Computed values

monoclinic H1 Mg15 Na1 Te31 Zn16 [Cm] | HSEsol | calculated bandgap energy 2.2 eV
trigonal Hf2 In1 O12 Rb4 Sb1 Zr1 [P3m1] | DFT-r2SCAN | ρ_calc 6.74 g cm⁻³ | decomposition energy (negative if stable) 11 meV per atom
orthorhombic Ge2 N2 O1 [Imm2], interstitial hydrogen atom | the study of a defect in HSE06 (with r²SCAN+rVV10's lattice and size correction) | HSE06 donor level of Hi below the conduction band minimum 0.55 eV | defect acceptor charge transition level (CTL) relative to EV from the HSE06 hybrid functional 3.83 eV | deepest defect transition level measured from the nearer of the VBM and CBM (HSE06) 0.55 eV | HSE06 defect formation energy of interstitial hydrogen in the +1 charge state (Fermi level at the VBM, H₂ gas reservoir) -1.82 eV
orthorhombic As2 Be1 Si3 [Cmc2₁] | HSE06 with spin-orbit coupling | calculated bandgap energy 1.2 eV
trigonal Cs2 La4 Te5 [P3̄m1] | r²SCAN+rVV10 | E_f -1.6 eV atom⁻¹
rhombohedral O3 Rb2 Sn2 [R3̄m] | r²SCAN+rVV10 | bulk modulus K 33 GPa
PrNiBi [F-43m], (100) surface, no spin | r²SCAN+rVV10 (remark: may be polar) | γ_surf 1.2 J/m²
orthorhombic As3 Ho2 O12 Tl1(130) [Fddd] | band alignment in G0W0 (on r²SCAN's bands) (remark: 4f levels left out) | G0W0 ionization potential 9.71 eV | E_vac − E_CBM (G0W0, most stable face) 4.83 eV